* GaB₄P₅ (Cm): GGA-PBEsol (remark: doubtful) average electron effective mass 0.30 m_0